DFT results

DFT (PBEsol) gives the orthorhombic ordered PtGe₀.₅Si₀.₅ (010) surface (Pmc2₁) (thickness t = 12.0 Å) a vacuum work function of 4.72 eV.
HSE06 hybrid DFT predicts that tetragonal Ti₄NbCN₄ (I4/mmm) (remark: doubtful: it includes the strain energy of another functional's geometry) has an E_f of -1.57 eV atom⁻¹.